| formula | symmetry | case | theory | remark | result |
|---|---|---|---|---|---|
| amorphous indium-zinc oxide (2:1 In:Zn) | - | O atom (bonded to 2 In and 2 Zn; 2.90 Å from the defect) at an O vacancy with one H 2.8 Å away (charge -1; as H on metal; the missing O was bonded to 3 In; the metals nearest to the vacant site are In at 1.4 Å, Zn at 2.0 Å, Zn at 2.4 Å, In at 2.5 Å and Zn at 3.2 Å) | r2SCAN | not checked against measurements; a learned potential made the glass; the structure isn't a minimum in HSE06; it may ionize in a larger cell; metals trap two of the electrons, and in HSE06 such forms are almost never as stable as charge +1; without the cell's charged background, about 0.2 eV higher per unit of positive charge; with the core hole its sign may differ | O 1s BE shift (initial state only) vs. mean O BE of the defect-free film 0.70 eV; O 1s BE shift (initial state only, same atom, defective minus pristine) 0.14 eV |
| Cu replacing one Si atom near the interface of the SiO2/Si(001) stack after H addition | - | distance from interface 1 into the Si: 3.6 Å | r2SCAN | one site in one model; not checked against measurements | passivation energy E_pass vs. molecular H2 (EF = Ev + Eg/2 of Si, exothermic if negative) -0.25 eV |
| gas-phase oxidative-addition pathway from Ir(CH2CHCH2)(CO)2 + SiH4 to IrH(CH2CHCH2)(SiH3)(CO)2 | - | - | transition-state theory with Eckart tunneling on PW6B95-D3(BJ)//ωB97X-D3(BJ) | the same calculation in ωB97M-V missed its lab check on rates; overstated, as the saddle lies below the reactants; may be far slower at low pressure | log10 of the bimolecular rate constant in cm³/(molecule·s) at 100 °C (high-pressure limit) -13.3; log10 of the bimolecular rate constant in cm³/(molecule·s) at 200 °C (high-pressure limit) -13.2; log10 of the bimolecular rate constant in cm³/(molecule·s) at 300 °C (high-pressure limit) -13.1; log10 of the bimolecular rate constant in cm³/(molecule·s) at 400 °C (high-pressure limit) -12.9 |
| amorphous indium-gallium oxide (1:1 In:Ga) | - | O atom (bonded to 2 In and 1 Ga; 2.82 Å from the defect) at two interstitial H from a split H2 (charge 0; as one H on metal and a hydroxyl; the metals nearest to either H are In at 1.8 Å, Ga at 2.3 Å, In at 2.7 Å, In at 2.7 Å and In at 2.8 Å) | HSE06 on r²SCAN geometries | such values missed their lab check; a learned potential made the glass | nuclear quadrupole coupling constant C_Q of ¹⁷O 5.79 MHz |
| amorphous In-Ga oxide (In:Ga = 3:1) | - | In atom (bonded to 6 O at 2.05 to 2.31 Å), defect-free, quenched sample 7 | r2SCAN | such values missed their lab check, which had only other elements; a learned potential made the glass | ¹¹⁵In C_Q 262 MHz; η (EFG) 0.44 |
| thermal ALD of HfSi on Si-terminated HfSi(210) (axes b < c < a) from Hf(CH3)2Cp2, then SiH4, then H2 | - | doses: 10 Pa for 2 s then 100 Pa for 10 s then 100 Pa for 10 s, with 5 s purges | a mean-field microkinetic model on RPBE//rev-vdW-DF2 (worse than guessing on published processes) | this model missed its lab check; the model has no sink for the precursor's carbon, so any that stays limits growth; no growth of HfSi; that may be false, as this functional puts deposition too far uphill | net Hf atom uptake per ALD cycle at 400 °C 0.00 atoms/nm²; net Si atom uptake per ALD cycle at 400 °C 0.00 atoms/nm² |
| tetragonal titanium trialuminide | I4/mmm, no. 139 | unsupported Ø 1.02 nm nanowire with [100] axial orientation, made, D0_22, 20-atom repeat unit (Al15Ti5) | r2SCAN | magnetic here, unlike the bulk, perhaps spuriously | average change in bond distances from the unrelaxed bulk cut to the optimized geometry -1.8 %; maximum internuclear distance across the wire 9.6 angstrom |
| dissociation of adsorbed MoOCl3 into adsorbed MoCl3 and O on H-precovered Mo(110) (10.7 H atoms per nm²) | - | 1.12 nm² surface supercell | rev-vdW-DF2 | this method missed its lab check on clean surfaces' barriers | ETS relative to the gas-phase reactant -3.97 eV; ETS(covered) − ETS(clean), both relative to the gas phase 0.83 eV |
| interstitial Mn inside the layer in free-standing monolayer 2H-MoSe2 | - | - | rev-vdW-DF2 | the same atoms are lower as another defect; its spin or shape changed in this method; such values missed their lab check | (0/1−) charge transition level above the VBM 1.62 eV; (0/1−) charge transition level below the CBM -0.12 eV; ε(0/-1) − E_vac -3.92 eV |
| amorphous In-Ga-Zn oxide (In:Ga:Zn = 1:4:1) | - | Zn atom (neighbours O at 1.92, 1.96 and 2.05 Å; H at 1.83 Å; nearest metal Ga at 2.61 Å; 1.83 Å from the defect) at an O vacancy holding one H (charge -1; as H on metal; the missing O was bonded to 1 In, 1 Ga and 2 Zn; nearest metals Zn at 1.9 Å, Zn at 2.0 Å, Ga at 2.2 Å, In at 2.2 Å and Ga at 3.4 Å) | LAK on r²SCAN geometries | such values missed their lab check; a learned potential made the glass; metals trap two of the electrons, and in HSE06 such forms are almost never as stable as charge +1; includes a lasting rearrangement of the glass | ⁶⁷Zn C_Q -14.1 MHz; η (EFG) 0.84 |
| boundary diffusion of the substitutional-Ta/Ni-site-vacancy pair along the Σ3 (111) symmetric tilt boundary with [1-10] tilt axis in CsCl-type NiAl | - | - | PBEsol | not checked against measurements; the defect's lowest form includes an antisite, and might come apart; a lower path may exist | migration energy along [1-10] 2.98 eV; migration energy along [11-2] 2.98 eV; excess migration barrier over bulk for the easiest direction 0.36 eV; migration barrier in the easiest direction minus the bulk's, plus the segregation energy -1.14 eV |
| hydroxylated α-cristobalite SiO2(101) (single silanols, 4.9 OH/nm²) | - | reaction O-Ta(OEt)4* + H2O → O-Ta(OH)(OEt)3* + EtOH (co-reactant's ligand exchange; following O-H* + Ta(OEt)5 → O-Ta(OEt)4* + EtOH; the grafted Ta is bonded to one O and one OH of the surface), 1.63 nm² surface cell | r²SCAN+rVV10 | this method missed its lab check on barriers | transition-state energy above the adsorbed reactants 0.32 eV; barrier height measured from the separated reactants -0.57 eV; backward activation energy from the adsorbed product complex 0.04 eV |
| clean m-ZrO2(-111) | - | reaction Zr(CF3COO)2* + CF3COOH(g) → Zr(CF3COO)3* + H* (on O) at a top Zr atom (originally bonded to 6 O), surface unit cell of 1.33 nm² | rev-vdW-DF2//r²SCAN+rVV10 | not checked against measurements; a state may be metastable | energy change on ligand uptake -1.69 eV |
| α-Al2O3 | R-3c | Ga on Al's site next to Ge on Al's site, charge 0, spin 1/2, about C3 symmetry, nucleus: Al with 6 O at 1.84 to 1.98 Å, 2.85 Å from the atom with the most spin, mean of 3 alike | r²SCAN on HSE06 geometries | this charge is never the stable one; the isotropic part lacks core polarization | ²⁷Al Fermi contact coupling A_iso -4.18 MHz; ²⁷Al dipolar hyperfine coupling b (A∥ = a_iso + 2b) 0.45 MHz |
| gas-phase dissociation SiF3(hmds)⁻ → SiF3 + hmds⁻ | - | hmds: bis(trimethylsilyl)amido | ωB97M-V//ωB97X-D3(BJ) | not checked against measurements; the ion is at best metastable; a dipole-bound anion wouldn't show in this basis | dissociation energy at 0 K 2.04 eV |
| acetylacetone (enol) adsorbed on Ge(110), with one H on each top Ge atom | - | coverage 0.74 per nm², intact | RPBE-D3//r²SCAN+rVV10 | not checked against measurements | binding energy to the surface (negative if bound) -0.38 eV |
| surface reaction RuCl4* + AlCl3* ⟶ AlCl4* + RuCl3* on the Al/Ru-terminated RuAl(110) slab | - | - | harmonic transition-state theory on r²SCAN+rVV10//rev-vdW-DF2 | the same calculation in rev-vdW-DF2 missed its lab check on barriers; close to its periodic image, so may depend on the cell's size; only an estimate, as no saddle converged; the slab's lower magnetic state isn't used; further bonds break past the saddle | lg(kf/s⁻¹) at 200 °C, site-normalised, unit coverages 3.4; lg(kf/s⁻¹) at 300 °C, site-normalised, unit coverages 5.1; lg(kf/s⁻¹) at 400 °C, site-normalised, unit coverages 6.3; log10 of the reverse rate constant in s⁻¹ at 300 °C, per site at unit coverages 12.9 |
| diamond cubic silicon | Fd-3m, no. 227 | pair made of a substitutional Pt impurity and a substitutional Sn impurity, ground-state structure at each charge state q | r2SCAN | the spin is unsure | (1+/0) charge transition level above the VBM 0.25 eV; pressure dependence of the (+1/0) level above EV, d(ET − EV)/dP -7 meV/GPa; pressure dependence of the (+1/0) level depth below EC, d(EC − ET)/dP -11 meV/GPa |
| Co interstitial in a-MgSiO3 | - | defect charge +3, EF at mid-gap, mean over cells (lowest-energy site in each) | HSE06 on r²SCAN geometries | not checked against measurements; a learned potential made the glass | solution energy referenced to the isolated Co atom -0.64 eV |
| Au | Fm-3m | in tension along [111], other stresses relaxed | r2SCAN | past the first instability in r2SCAN | true stress at 5% tensile strain 3.51 GPa |
| F2 adsorbed at a hydroxylated β-Ga2O3(010) surface with 5.8 singly coordinated and 5.8 bridging OH per nm² | - | molecular adsorption, coverage 0.73 nm⁻² | HSE06-D3//r²SCAN+rVV10 | not checked against measurements; partly dissociated, with a bond stretched by over 18%; at best metastable, as a reacted form is lower in r2SCAN+rVV10 | binding energy to the surface (negative if bound) 0.09 eV |
| amorphous InGaZnO4 (cooled at 270 K/ps) | - | Zn atom (bonded to 4 O; 2.66 Å from the defect) at an O vacancy with one H 2.7 Å away (charge -1; as H on metal; the missing O was bonded to 1 In, 1 Ga and 1 Zn; the metals nearest to the vacant site are In at 1.3 Å, Ga at 1.6 Å, Zn at 2.7 Å, In at 3.1 Å and Ga at 3.4 Å) | HSE06 on r²SCAN geometries | such values missed their lab check; a learned potential made the glass; metals trap two of the electrons, and in HSE06 such forms are almost never as stable as charge +1 | ⁶⁷Zn C_Q -22.3 MHz |
| β-Si3N4(0001) with surface densities of 6.0 nm⁻² for NH2 and 6.0 nm⁻² for NH | - | band of the antisymmetric N-H stretch of NH2 bonded to Hf (the lower in wavenumber of 2 such; one mode per cell) at the reacting site after the step N-H* + N-Hf(NH2)3* → (N)2Hf(NH2)2* + NH3 (earlier: HfCl4 binds at N-H and loses Cl as HCl, then NH3 replaces the grafted group's Cl with NH2, releasing HCl (three times)), 1.5 nm² supercell | PBEsol | not checked against measurements; the product may have lower forms | IR intensity per cell from the dynamic dipole normal to the surface 0.0 km/mol |
| surface reaction HCOOH_ads → CHOH_ads + O_ads on Ru(0001) with 2.9 × 10¹⁴ cm⁻² of preadsorbed CH2CHCH2 | - | 1.02 nm² surface supercell | RPBE//rev-vdW-DF2 | not checked against measurements; an adsorbed state may be short-lived | reaction energy with each species adsorbed separately 0.05 eV |
| 6-layer WSe2 with AbA BcB AbA BcB CaC BcB stacking | - | stacking order: bottom → top, anions: uppercase | rev-vdW-DF2 | not checked against measurements | unit-cell parameter frozen at the single-layer value 3.299 angstrom; ΔV (top vacuum − bottom vacuum) -53.3 mV; out-of-plane 2D polarisation (positive upwards) -0.472 pC/m |
| N_O centre near the interface of Al2O3-capped GaN(0001) | - | a-Al2O3/GaN(0001) Ga-face, interface 1, 4.7 Å into the a-Al2O3, site bonded to 3 Al | r2SCAN | one site in one model; shallow levels aren't counted | equilibrium charge state with EF = E_VBM of GaN 0.00 e; most stable defect charge when the Fermi energy is at the bottom of the GaN conduction band -1 e |
| amorphous In-Ga oxide (In:Ga = 2:1) | - | O atom (bonded to 4 In; 3.85 Å from the defect) at interstitial H (charge -1; as H on metal; nearest metals In at 1.8 Å, In at 2.0 Å, In at 2.1 Å, Ga at 3.2 Å and In at 3.5 Å) | HSE06 on r²SCAN geometries | such values missed their lab check; a learned potential made the glass; usually not the lowest form at this charge | nuclear quadrupole coupling constant C_Q of ¹⁷O 2.57 MHz |
| H_i near the o-Hf0.5Zr0.5O2(100)/a-Al2O3 interface | - | on the a-Al2O3 side, 1.4 Å from interface 1, bonds: 1 O at charge +1, 1 Hf and 1 Zr at charge -1 | HSE06 | one site in one model; a metastable level; the H stays a proton, with its electrons on the stack's own atoms; its depth differs with its charge; this method missed its lab check | thermodynamic transition level ε(0/-1) relative to the valence band maximum of amorphous Al2O3 2.96 eV; Ec − E(0/-1), amorphous Al2O3 2.47 eV |
| amorphous InGaZnO_x (In/Ga/Zn molar ratio 5/1/3) | - | nearest metal to an H on metal at an O vacancy holding two H (charge 0) | HSE06 ΔSCF on r²SCAN geometries | not checked against measurements; a learned potential made the glass; some sites include a lasting rearrangement of the glass | mean In 3d core-level binding-energy shift over 8 In sites (relative to the In mean in the defect-free film) 0.02 eV; In 3d BE shift vs. the defect-free film's In mean (lowest of 8 In sites) -0.64 eV; In 3d core-level binding energy shift relative to the In average in the defect-free film (maximum over 8 sites where the atom is In) 0.64 eV; 1σ width of the In 3d core-level shift (CLS) distribution for the 8 sites where that species is In 0.40 eV; average In 3d BE shift for the 4 sites with 4 O and 1 H nearest neighbors (vs. the In mean in the defect-free film) 0.12 eV; average In 3d BE shift for the 3 sites with 5 O and 1 H nearest neighbors (vs. the In mean in the defect-free film) -0.19 eV |
| clean Si0.5Ge0.5(100)-p(2×2) with buckled dimers | - | surface Si atom (bonded to 3 Ge, and to F of the adsorbate; 0.5 Å below the adsorbate-free surface's top heavy atom) beside reacted SiF4 (split into F3Si (on Ge) and F (on Si)), adsorption density 0.82 nm⁻² | HSE06 ΔSCF on r²SCAN+rVV10 geometries | its lab check passed, but had no case like this; one random arrangement of the alloy; other products may be lower | EB(Si 2p3/2) (adsorbate-free surface E_vac = 0, calibrated to one experimental line) 105.37 eV; Si 2p3/2 chemical shift referenced to the substrate's own Si 2p3/2 line 1.14 eV |
| amorphous indium-gallium oxide (1:5 In:Ga) | - | O atom (bonded to 3 Ga; 3.05 Å from the defect) at an O vacancy (charge 0; the missing O was bonded to 3 Ga; nearest metals Ga at 1.7 Å, Ga at 2.2 Å, Ga at 2.2 Å, Ga at 3.4 Å and Ga at 3.5 Å) | HSE06 on r²SCAN geometries | such values missed their lab check; a learned potential made the glass; includes a lasting rearrangement of the glass | nuclear quadrupole coupling constant C_Q of ¹⁷O 5.18 MHz |
| wurtzite gallium nitride | P6_3mc, no. 186 | pair made of a substitutional Cd impurity at the Ga site and a substitutional In impurity at the Ga site, charge 0, spin 1/2, about Cs symmetry, nucleus: N with 3 Ga at 1.94 to 1.95 Å and 1 Cd at 2.25 Å, with the most spin | PBEsol on HSE06 geometries | - | isotropic part of the nitrogen-14 hyperfine tensor 8.21 MHz; dipolar hyperfine coupling T of ¹⁴N (A∥ = A_iso + 2T) 12.5 MHz; CQ(¹⁴N) 1.11 MHz; net unpaired spin inside the atomic Voronoi polyhedron 0.262 electrons |